Calculated properties

rev-vdW-DF2//r2SCAN+rVV10 gives the reaction C2F3O2* + H2O → CF3COOH + OH* at a full inhibitor layer of CF3COOH (bound by CF3COOH → C2O2F3* + ½ H2; 6.1 per nm²) on Cu (111), bare (1.48 nm² supercell) (remark: r2SCAN+rVV10 missed its lab check on layers' densities and losses) a ΔE<sub>TS</sub> (vs. separated reactants) of -0.01 eV, a ΔE<sub>rxn</sub> (separated reactants → adsorbed products) of -0.29 eV, an overall reaction energy, separated reactants to separated products of 0.42 eV and a byproduct desorption energy, E<sub>des</sub> of 0.71 eV.

r2SCAN+rVV10 predicts that the reaction O-H* + Ru(EtCp)2 → O-Ru(EtCp)* + EtCpH (Ru(EtCp)2 = bis(ethylcyclopentadienyl)ruthenium) at a full inhibitor layer of phenylphosphonic acid (bound by PhPO3H2 + OH* → PC6H6O3* + H2O; 3.4 per nm²), less one molecule per cell, on a-SiO<sub>2</sub> with an OH site density of 4.1 sites/nm² (1.45 nm² supercell) (remark: not checked against measurements; from a constrained structure, not a true saddle; one patch of a glass that a learned potential made; the slab has a lower form) has a ΔE<sub>TS</sub> (vs. separated reactants) of 1.59 eV and an E<sub>TS</sub> − E<sub>IS</sub>, with the adsorbed state as initial state (IS) of 2.43 eV.

optB88-vdW//r2SCAN+rVV10 gives the reaction O-H* + InCp → O-In* + CpH (InCp = (cyclopentadienyl)indium) at a full inhibitor layer of aniline (bound by aniline + OH* → C6H6N* + H2O; 4.5 per nm²), less one molecule per cell, on a-Al<sub>2</sub>O<sub>3</sub> with an OH site density of 7.2 sites/nm² (1.11 nm² supercell) (remark: not checked against measurements; one patch of a glass that a learned potential made; the slab has a lower form) a ΔE<sub>TS</sub> (vs. separated reactants) of 0.34 eV, an E<sub>TS</sub> − E<sub>IS</sub>, with the adsorbed state as initial state (IS) of 0.89 eV, a shift of the transition-state energy by the inhibitor, inhibited less uninhibited surface, each at its best site of 0.63 eV, a ΔE<sub>rxn</sub> (separated reactants → adsorbed products) of -1.01 eV and an overall reaction energy, separated reactants to separated products of -0.54 eV.

r2SCAN+rVV10 predicts that the reaction Hf(MeCp)2Me(OMe) → C14H19HfO* + H* (by C-H scission; Hf(MeCp)2Me(OMe) = methoxo(methyl)bis(methylcyclopentadienyl)hafnium) on clean (001) surface of C54-TiSi<sub>2</sub> (1.57 nm² supercell) (remark: this method missed its lab check on barriers; the saddle may be that of another motion; the slab has a lower form) has a ΔE<sub>TS</sub> (vs. separated reactants) of -1.58 eV and a largest barrier from a minimum on the path itself of 0.72 eV.

HSE06-D3(BJ)//r2SCAN+rVV10 predicts that the reaction O-[C6H12BO2]* + Hf(NMe2)4 → O-Hf(NMe2)3* + [C6H12BO2]NMe2 (Hf(NMe2)4 = tetrakis(dimethylamido)hafnium) at a full inhibitor layer of pinacolborane (bound by HBpin + H* → BC6H12O2* + H2; 3.3 per nm²) on amorphous HfO2 with 6.7 OH per nm² (1.19 nm² cell) (remark: not checked against measurements; from a constrained structure, not a true saddle; one patch of a glass that a learned potential made) has a ΔE<sub>TS</sub> (vs. separated reactants) of 6.29 eV and an E<sub>TS</sub> − E<sub>IS</sub>, with the adsorbed state as initial state (IS) of 6.98 eV.

optB88-vdW//r2SCAN+rVV10 predicts that the reaction HfCl4 → HfCl3* + Cl* at a full inhibitor layer of butanethiol (bound by BuSH → C4H9S* + ½ H2; 6.1 per nm²), less one molecule per cell, on W (110), bare (1.48 nm² supercell) (remark: not checked against measurements; the inhibitors move aside, over an unknown barrier; the reference layer relaxed to a lower form; the top may be a constrained point on the way into the layer; the top of the way in, as none of the reaction's own was located) has a ΔE<sub>TS</sub> (vs. separated reactants) of 0.42 eV and a shift of the transition-state energy by the inhibitor, inhibited less uninhibited surface, each at its best site of 2.87 eV.

optB88-vdW//r2SCAN+rVV10 predicts that the reaction O-H* + Ru(tmm)(CO)3 → O-Ru(CO)3(tmm·H)* (Ru(tmm)(CO)3 = tricarbonyl(trimethylenemethane)ruthenium) at a full inhibitor layer of pyridine (bound by pyridine → C5H4N* + H*; 2.0 per nm²) on amorphous MoO<sub>3</sub> with 4.1 OH/nm² (model of the native oxide on Mo) (1.46 nm² supercell) (remark: not checked against measurements; a structure isn't fully relaxed; from a constrained structure, not a true saddle; one patch of a glass that a learned potential made) has a ΔE<sub>TS</sub> (vs. separated reactants) of -0.10 eV, an E<sub>TS</sub> − E<sub>IS</sub>, with the adsorbed state as initial state (IS) of 0.94 eV and a shift of the transition-state energy by the inhibitor, inhibited less uninhibited surface, each at its best site of -0.10 eV.

optB88-vdW//r2SCAN+rVV10 gives the reaction O-[C6H11]* + HfCl4 → O-HfCl3* + [C6H11]Cl at a full inhibitor layer of 3-hexyne (bound by hexyne + H* → C6H11*; 3.1 per nm²), less one molecule per cell, on O-covered TiN(111) (1 ML O in the sites the next N layer would occupy), 1/3 of the O carrying H (1.62 nm² supercell) (remark: not checked against measurements; from a constrained structure, not a true saddle) a ΔE<sub>TS</sub> (vs. separated reactants) of 3.12 eV and an E<sub>TS</sub> − E<sub>IS</sub>, with the adsorbed state as initial state (IS) of 3.81 eV.

optB88-vdW//r2SCAN+rVV10 predicts that the reaction Ru(tmm)(CO)3 → Ru(tmm)(CO)2* + CO* (Ru(tmm)(CO)3 = tricarbonyl(trimethylenemethane)ruthenium) at a full inhibitor layer of pinacolborane (bound by HBpin → BC6H12O2* + ½ H2; 2.5 per nm²) on Ru (0001), bare (1.57 nm² supercell) (remark: not checked against measurements; the inhibitors move aside, over an unknown barrier; the top may be a constrained point on the way into the layer) has a ΔE<sub>TS</sub> (vs. separated reactants) of 3.21 eV and a shift of the transition-state energy by the inhibitor, inhibited less uninhibited surface, each at its best site of 6.36 eV.

HSE06-D3(BJ)//r2SCAN+rVV10 gives the reaction [C2H5O]* + Hf(NMe2)4 → NMe2* + [C2H5O]Hf(NMe2)3 (Hf(NMe2)4 = tetrakis(dimethylamido)hafnium) at a full inhibitor layer of ethanol (bound by EtOH + OH* → C2H5O* + H2O; 5.7 per nm²), less one molecule per cell, on wurtzite CoO(0001) with 5.7 bridging OH per nm² (a model of cobalt's native oxide) (1.40 nm² cell) (remark: not checked against measurements; from a constrained structure, not a true saddle) a ΔE<sub>TS</sub> (vs. separated reactants) of 0.38 eV and an E<sub>TS</sub> − E<sub>IS</sub>, with the adsorbed state as initial state (IS) of 1.10 eV.

r2SCAN+rVV10 gives the reaction [C6H13S]* + MoCl5 → Cl* + [C6H13S]MoCl4* at a full inhibitor layer of hexanethiol (bound by HexSH → C6H13S* + ½ H2; 5.9 per nm²), less one molecule per cell, on Mo (110), bare (1.54 nm² supercell) (remark: not checked against measurements; the reference layer relaxed to a lower form; the top may be a constrained point on the way into the layer) a ΔE<sub>TS</sub> (vs. separated reactants) of -0.91 eV.

optB88-vdW//r2SCAN+rVV10 gives the reaction Mo(PhEt)(PhEt·H)* + H2 → MoH(PhEt)* + PhEt·H2 on a-Ta<sub>2</sub>O<sub>5</sub> at 4.7 OH nm⁻² with surface-bound O-Mo(PhEt)(PhEt·H)* from the bis(ethylbenzene)molybdenum + O-H* step that moves H onto a PhEt ring (1.27 nm² supercell) (remark: not checked against measurements; a lower path may exist; a structure isn't fully relaxed; one patch of a glass that a learned potential made; the precursor's own reaction is doubtful; the reference surface isn't in its lowest form; the saddle may be that of another motion; the slab has a lower form; the surface rearranged as it relaxed) a ΔE<sub>TS</sub> (vs. separated reactants) of 0.76 eV.

HSE06-D3(BJ)//r2SCAN+rVV10 predicts that the reaction O-[C3H9Si]* + Hf(NMe2)4 → O-Hf(NMe2)3* + [C3H9Si]NMe2 (Hf(NMe2)4 = tetrakis(dimethylamido)hafnium) at a full inhibitor layer of (dimethylamino)trimethylsilane (bound by SiMe3(NMe2) + H* → SiC3H9* + C2H7N; 2.3 per nm²) on hydroxylated rutile SnO<sub>2</sub>(110), with 4.7 terminal OH and 4.7 bridging OH per nm² (1.29 nm² supercell) (remark: not checked against measurements; a higher saddle may lie on the way; an unconfirmed saddle; may be too low, as electrons probably enter the slab's coarsely sampled conduction band; other bonds change too; sensitive to the slab's thickness; the true top may be higher) has a ΔE<sub>TS</sub> (vs. separated reactants) of 1.30 eV and an E<sub>TS</sub> − E<sub>IS</sub>, with the adsorbed state as initial state (IS) of 1.92 eV.

optB88-vdW//r2SCAN+rVV10 predicts that the reaction Ru(acac)3 → RuC15H21O6* (in which its C bonds to the surface's O; Ru(acac)3 = tris(acetylacetonato)ruthenium) on hydroxylated (-111) surface of monoclinic ZrO<sub>2</sub>, with 4.5 bridging OH groups per nm² (1.33 nm² supercell) (remark: r2SCAN+rVV10 missed its lab check on barriers; crowded by its periodic images) has a ΔE<sub>TS</sub> (vs. separated reactants) of -0.90 eV.

rev-vdW-DF2//r2SCAN+rVV10 gives the reaction [C5H5N]* + Ru(tmm)(CO)3 → [C5H5N]Ru(tmm)(CO)2* + CO (Ru(tmm)(CO)3 = tricarbonyl(trimethylenemethane)ruthenium) at a full inhibitor layer of pyridine (bound by pyridine → pyridine*; 1.9 per nm²), less one molecule per cell, on disordered RuO<sub>2</sub> layer on Ru(0001), with 3.8 OH per nm² (a model of ruthenium's native oxide) (1.57 nm² supercell) (remark: not checked against measurements; from a constrained structure, not a true saddle; its electronic state is in doubt; one patch of a glass that a learned potential made; other bonds change too) a ΔE<sub>TS</sub> (vs. separated reactants) of 1.86 eV.

r2SCAN+rVV10 predicts that the reaction O-H* + Ru(tmm)(CO)3 → O-Ru(CO)3(tmm·H)* (Ru(tmm)(CO)3 = tricarbonyl(trimethylenemethane)ruthenium) at a full inhibitor layer of aniline (bound by aniline + OH* → C6H6N* + H2O; 4.3 per nm²), less one molecule per cell, on a-InGaZnO<sub>4</sub> with an OH site density of 6.9 sites/nm² (1.16 nm² supercell) (remark: not checked against measurements; one patch of a glass that a learned potential made; the slab has a lower form) has a ΔE<sub>TS</sub> (vs. separated reactants) of 1.39 eV, an E<sub>TS</sub> − E<sub>IS</sub>, with the adsorbed state as initial state (IS) of 2.09 eV and a shift of the transition-state energy by the inhibitor, inhibited less uninhibited surface, each at its best site of 1.10 eV.